First-principles data

formula & space group & case & theory & remark & result \\
\hline
Heusler SnNbNi$_{2}$(110) & - & slab: large & BEEF-vdW, on RPBE's structures & - & E$_{ads}$(H) from BEEF-vdW -0.62 eV \\
CrB-type NiB(111) & - & slab: large & BEEF-vdW, on RPBE's structures & - & E$_{ads}$(H) from BEEF-vdW -0.31 eV; E$_{ads}$(Cl) from BEEF-vdW -0.91 eV; E$_{ads}$(H) − E$_{ads}$(Cl) (BEEF-vdW) 0.61 eV \\
Ta$_{3}$SiC(130) & #63 & - & BEEF-vdW, on RPBE's structures & - & E$_{ads}$(H) from BEEF-vdW -0.73 eV; E$_{ads}$(N) from BEEF-vdW -1.59 eV; E$_{ads}$(H) − E$_{ads}$(N) (BEEF-vdW) 0.85 eV \\
Ti8Ta4PtAu11C8 & R-3m & (0001) surface, slab: large & BEEF-vdW, on RPBE's structures & - & E$_{ads}$(H) from BEEF-vdW -0.22 eV; E$_{ads}$ of OH (BEEF-vdW) 0.62 eV; BEEF-vdW adsorption energy of H relative to that of OH -0.84 eV \\
SnAlPt$_{4}$Ge$_{2}$(110) & #36 & slab: large & BEEF-vdW, on RPBE's structures & - & E$_{ads}$(H) from BEEF-vdW -0.07 eV; E$_{ads}$ of CO (BEEF-vdW) -0.57 eV; BEEF-vdW adsorption energy of H relative to that of CO 0.50 eV \\
Cu$_{5}$Si(0001) & #189 & - & BEEF-vdW, on RPBE's structures & - & E$_{ads}$(H) from BEEF-vdW -0.17 eV; E$_{ads}$(O) from BEEF-vdW 0.06 eV; E$_{ads}$(H) − E$_{ads}$(O) (BEEF-vdW) -0.23 eV \\
Mn4FeGa & C2/m & (001) surface & BEEF-vdW, on RPBE's structures & relaxed again to a c axis 8% shorter than its try's & E$_{ads}$(H) from BEEF-vdW -0.30 eV; E$_{ads}$(N) from BEEF-vdW -1.25 eV; E$_{ads}$(H) − E$_{ads}$(N) (BEEF-vdW) 0.95 eV \\
Hf2Zr3Ru4Pt2 & I4/mmm & (001) surface, slab: large & BEEF-vdW, on RPBE's structures & - & E$_{ads}$(H) from BEEF-vdW -0.28 eV; E$_{ads}$ of OH (BEEF-vdW) 0.05 eV; BEEF-vdW adsorption energy of H relative to that of OH -0.33 eV \\
Sn$_{5}$Rh$_{6}$B$_{2}$(10-10) & #189 & slab: large & BEEF-vdW, on RPBE's structures & - & E$_{ads}$(H) from BEEF-vdW -0.18 eV; E$_{ads}$ of CH$_{3}$ (BEEF-vdW) 0.77 eV; BEEF-vdW adsorption energy of H relative to that of CH$_{3}$ -0.96 eV \\
Sn$_{2}$Pd$_{6}$B(111) & #225 & slab: large & BEEF-vdW, on RPBE's structures & - & E$_{ads}$(H) from BEEF-vdW -0.25 eV; E$_{ads}$(S) from BEEF-vdW -0.89 eV; E$_{ads}$(H) − E$_{ads}$(S) (BEEF-vdW) 0.64 eV \\
Al$_{7}$Ga$_{5}$Mo$_{16}$B$_{16}$(001) & #35 & slab: large & BEEF-vdW, on RPBE's structures & - & E$_{ads}$(H) from BEEF-vdW -0.25 eV \\
PtSi2 & P21/c & (111) surface, slab: large & BEEF-vdW, on RPBE's structures & - & E$_{ads}$(H) from BEEF-vdW -0.51 eV; E$_{ads}$ of CO (BEEF-vdW) -0.68 eV; BEEF-vdW adsorption energy of H relative to that of CO 0.17 eV \\
WTiSbAs$_{3}$(001) & #12 & slab: large & BEEF-vdW, on RPBE's structures & - & E$_{ads}$(H) from BEEF-vdW 0.34 eV; E$_{ads}$ of CO (BEEF-vdW) -0.69 eV; BEEF-vdW adsorption energy of H relative to that of CO 1.04 eV \\
Cu$_{3}$BiTe$_{4}$(111) & #215 & slab: large & BEEF-vdW, on RPBE's structures & - & E$_{ads}$(H) from BEEF-vdW 0.15 eV; E$_{ads}$ of CO (BEEF-vdW) -0.51 eV; BEEF-vdW adsorption energy of H relative to that of CO 0.66 eV \\
Al$_{4}$Zn$_{3}$Pd$_{8}$Ge(110) & #221 & slab: large & BEEF-vdW, on RPBE's structures & - & E$_{ads}$(H) from BEEF-vdW 0.06 eV; E$_{ads}$ of CO (BEEF-vdW) -0.49 eV; BEEF-vdW adsorption energy of H relative to that of CO 0.55 eV \\
TaCoNi2 & I4/mmm & (112) surface & BEEF-vdW, on RPBE's structures & - & E$_{ads}$(H) from BEEF-vdW -0.56 eV; E$_{ads}$(N) from BEEF-vdW -0.68 eV; E$_{ads}$(H) − E$_{ads}$(N) (BEEF-vdW) 0.12 eV \\